Formula  Functional  Remark  Result
scission of surface-bound W(C₂H₅)F₄ into surface-bound WF₄ and C₂H₅ on W(110)  rev-vdW-DF2  this method missed its lab check  barrier height from the adsorbed reactant to the transition state 0.25 eV
decomposition of CHNH* into CH* + NH* on the Si-terminated (021) facet of TiSi₂ in the C49 structure (cell axes a < c < b)  rev-vdW-DF2  this method missed its lab check  barrier height from the adsorbed reactant to the transition state 0.64 eV
reaction Ti(CH3NCH2)* → Ti* + CH3NCH2* on Si-terminated TiSi(210) (axes b < c < a)  RPBE//rev-vdW-DF2  -  barrier height from the adsorbed reactant to the transition state 1.32 eV
scission of surface-bound Mo(PF₂)(PF₃) into surface-bound Mo(PF₃) and PF₂ on Mo(110)  RPBE//rev-vdW-DF2  -  barrier height from the adsorbed reactant to the transition state 0.23 eV
Al(N(CH₃)₂)2I* → Al(N(CH₃)₂)I* + N(CH₃)₂* on the Al-terminated γ-TiAl(110) surface  rev-vdW-DF2  this method missed its lab check  barrier height from the adsorbed reactant to the transition state 0.77 eV; apparent activation energy relative to the gas-phase reactant -2.15 eV
the reaction TaI2* → TaI* + I* on Si-terminated TaSi2(10-12)  rev-vdW-DF2  this method missed its lab check; the surface itself rearranges  barrier height from the adsorbed reactant to the transition state 0.27 eV
CH₂CCH₂* → CH₂CCH* + H* on the Al-terminated θ-CuAl₂(001) surface  RPBE//rev-vdW-DF2  the surface itself rearranges  barrier height from the adsorbed reactant to the transition state 1.38 eV; apparent activation energy relative to the gas-phase reactant -0.05 eV
elementary step cyclo[CH(SiH₃)CHCHCHCH]_ads → Cp_ads + SiH₃_ads at the nickel/silicon-terminated NiSi(111) surface  r2SCAN+rVV10//rev-vdW-DF2  the same calculation in rev-vdW-DF2 missed its lab check; a much lower path may exist; the saddle is mainly another motion than the bond's breaking  barrier height from the adsorbed reactant to the transition state 1.65 eV; apparent activation energy relative to the gas-phase reactant -0.46 eV
loss of one H atom from adsorbed CH₃C(CH)C(CH)CH₃ to the Ru(10-11) surface, leaving CH₃C(C)C(CH)CH₃* and H*  rev-vdW-DF2  this method missed its lab check  barrier height from the adsorbed reactant to the transition state 0.30 eV
reaction SiCl₂F₂* → SiCl₂F* + F* on Ru/Si-terminated CsCl-type RuSi(110)  r2SCAN+rVV10//rev-vdW-DF2  the same calculation in rev-vdW-DF2 missed its lab check; DFT didn't follow the whole path  barrier height from the adsorbed reactant to the transition state 0.96 eV; apparent activation energy relative to the gas-phase reactant 0.54 eV
dissociation of adsorbed SiN(CH₃)₂ into adsorbed N(CH₃)₂ and an adsorbed Si atom on Si-terminated NbSi₂(10-12)  rev-vdW-DF2  this method missed its lab check; a lower path, on which other bonds change too, may exist  barrier height from the adsorbed reactant to the transition state 0.82 eV
dissociation of adsorbed HCN into adsorbed CH and N on Mo/N-terminated β-Mo₂N(001)  r2SCAN+rVV10//rev-vdW-DF2  the same calculation in rev-vdW-DF2 missed its lab check  barrier height from the adsorbed reactant to the transition state 1.78 eV; apparent activation energy relative to the gas-phase reactant -0.78 eV